First-principles data

crystal, symmetry, theory, remark, magnetization M [Bohr magnetons per atom]
ordered Mg0.25Cd0.75S, "P-43m, #215", HSE06, -, 0.00
Bi25GaO39, P1, HSE06, -, 0.00
Bi2MnTe4, R-3m, vdW-DF-cx, -, 0.00
NbO, "Pm-3m, #221", r2SCAN, -, 0.00
PrAsO4, I41/a, HSE06, 4f moments left out, 0.00
Cd2Ga2Se5, "R3m, #160", r2SCAN+rVV10, -, 0.00
Ta5Ru6Rh, "Immm, #71", PBEsol, -, 0.00
Ba4VN4, P-1, r2SCAN+rVV10, -, 0.00